Simulation summary

1. PtPd2Te4Se2 (Cm), chlorine-for-selenium substitution (Cl_Se) (next to 3 Pd), 1/6 substitution: GGA-PBEsol (remark: doubtful: the average over energy may be far from the value at the Fermi level itself, and can even change the other way) density of states within about 0.4 eV of the Fermi level 0.418 states/eV per atom
2. CuInCrS4 (Imma), neutral chromium self-interstitial (Cr_i), 28-site supercell: rVV10 density of states within about 0.4 eV of the Fermi level 0.294 states/eV per atom, spin polarisation near the Fermi level 66.83 %, net spin moment of the cell 13.99 μB, largest spin moment on one atom 2.709 μB
3. SrAu2P (I-4m2), Se substituting for P, 1 in 9: SG4 density of states within about 0.4 eV of the Fermi level 0.378 states/eV per atom
4. SnSi3C2Ge2 (Pm), neutral Si vacancy (site 5 of 6), 32-atom cell: GFN1-xTB (tight binding) density of states within about 0.4 eV of the Fermi level 0.298 states/eV per atom
5. Al2PAs (R-3m): r2SCAN+SOC density of states within about 0.4 eV of the Fermi level 0.276 states/eV per atom
6. Zr2VSe6, bromine-for-selenium substitution (Br_Se) in a sheet, 1/24 substitution: HSE (remark: doubtful: the run may have ended in a false, metastable or unconverged electronic or spin state) density of states within about 0.4 eV of the Fermi level 0.147 states/eV per atom, spin polarisation near the Fermi level 32.13 %, net spin moment of the cell 5.64 μB, largest spin moment on one atom 1.784 μB
7. Pd3Au12In (P4/mmm), zinc-for-palladium substitution (Zn_Pd) (site 1 of 2), 1/6 substitution: r²SCAN density of states within about 0.4 eV of the Fermi level 0.319 states/eV per atom
8. CrPd3Au2 (P2/m), Ag substituting for Pd (next to 6 Au, 2 Cr and 4 Pd), 1 in 12: LDA density of states within about 0.4 eV of the Fermi level 0.814 states/eV per atom, net spin moment of the cell 0.000 μB, largest spin moment on one atom 3.150 μB
9. Mg2Rh5NiB2 (P4/mbm), neutral magnesium antisite on the nickel site (Mg_Ni), 40-site supercell: HSE density of states within about 0.4 eV of the Fermi level 0.249 states/eV per atom, spin polarisation near the Fermi level -1.63 %, net spin moment of the cell 4.369 μB, largest spin moment on one atom 1.302 μB
10. D022 TaPd3 (I4/mmm), rhenium-for-palladium substitution (Re_Pd) (site 1 of 2), 1/27 substitution: optB88-vdW density of states within about 0.4 eV of the Fermi level 0.469 states/eV per atom
11. RuRh3Al4 (Pmmm), neutral ruthenium antisite on the rhodium site (Ru_Rh) (site 1 of 2), 32-site supercell: HSE density of states within about 0.4 eV of the Fermi level 0.160 states/eV per atom
12. antiperovskite MgCo3C, lead-for-magnesium substitution (Pb_Mg), 1/8 substitution: GGA-PBEsol (remark: doubtful) density of states within about 0.4 eV of the Fermi level 0.882 states/eV per atom, net spin moment of the cell 6.144 μB
13. Ta3Ru4Al (P4/mmm): vdW-DF2 density of states within about 0.4 eV of the Fermi level 0.602 states/eV per atom
14. Y2RuNi3P4 (P-4m2): vdW-DF-cx density of states within about 0.4 eV of the Fermi level 0.438 states/eV per atom
15. La2Pd4AgGa3 (P-4m2): optB88-vdW (remark: doubtful: the k-mesh, or the interpolation on it, may be too coarse) density of states within about 0.4 eV of the Fermi level 0.570 states/eV per atom
16. NbIr2Co (P4/mmm), manganese-for-cobalt substitution (Mn_Co), 1/8 substitution: HSE density of states within about 0.4 eV of the Fermi level 0.323 states/eV per atom, spin polarisation near the Fermi level -30.42 %, net spin moment of the cell 15.75 μB, largest spin moment on one atom 3.980 μB
17. Pb2TiNbO6 (Fm-3m), aluminum-for-lead substitution (Al_Pb), 1/8 substitution: HISS density of states within about 0.4 eV of the Fermi level 0.179 states/eV per atom
18. V2W (Fd-3m), neutral tungsten-site vacancy (v_W), 24-site supercell: r²SCAN density of states within about 0.4 eV of the Fermi level 0.845 states/eV per atom
19. HfNb2TiO8 (Cmm2), Pd substituting for Ti, 1 in 4: GGA-PBEsol density of states within about 0.4 eV of the Fermi level 0.410 states/eV per atom, net spin moment of the cell 0.000 μB, largest spin moment on one atom 0.000 μB
20. Nb5Te4 (I4/m), magnesium-for-niobium substitution (Mg_Nb) (7-fold site), 1/15 substitution: GGA-PBEsol (remark: doubtful: it relaxed to a cell whose proportions differ from the given one's by over 8%) density of states within about 0.4 eV of the Fermi level 0.570 states/eV per atom
21. MgHfRhGa (F-43m): HSE density of states within about 0.4 eV of the Fermi level 0.370 states/eV per atom
22. Ca2Cu4AlGe3 (P-4m2): r²SCAN density of states within about 0.4 eV of the Fermi level 0.369 states/eV per atom
23. Hf2NbSnS8 (P2/m), arsenic-for-sulfur substitution (As_S) (next to 1 Hf and 2 Sn), 1/16 substitution: HSE06+D3(BJ) density of states within about 0.4 eV of the Fermi level 0.141 states/eV per atom
24. HfGa2-type TiAl2: optB88-vdW density of states within about 0.4 eV of the Fermi level 0.462 states/eV per atom
25. Ta2Nb2V3C7 (R-3m), silicon-for-carbon substitution (Si_C) (next to 6 V), 14.3% Si substitution: optB88-vdW density of states within about 0.4 eV of the Fermi level 0.581 states/eV per atom
26. HfTi3CN2 (P1): GGA-PBEsol density of states within about 0.4 eV of the Fermi level 0.348 states/eV per atom, energy of mixing from Hf4CN2 and Ti4CN2 in the P1 structure 23.42 meV/atom
27. SrAg8Ga4 (C2/m): PBEsol+D3(BJ) density of states within about 0.4 eV of the Fermi level 0.314 states/eV per atom
28. YRhBC (P4/nmm), neutral rhodium self-interstitial (Rh_i), 32-site supercell: r²SCAN density of states within about 0.4 eV of the Fermi level 0.407 states/eV per atom
29. Cu2Al3 (P-3m1), tantalum-for-copper substitution (Ta_Cu), 1/18 substitution: LDA (VWN) density of states within about 0.4 eV of the Fermi level 0.286 states/eV per atom
30. YB6 (Pm-3m), Cl substituting for B, 1 in 24: r²SCAN density of states within about 0.4 eV of the Fermi level 0.134 states/eV per atom
31. Ru2IrRhCo5Pt (Cm): r²SCAN density of states within about 0.4 eV of the Fermi level 1.068 states/eV per atom, spin polarisation near the Fermi level -30.45 %, largest spin moment on one atom 2.092 μB
32. CsCl-type TiRu: optB86b-vdW density of states within about 0.4 eV of the Fermi level 0.313 states/eV per atom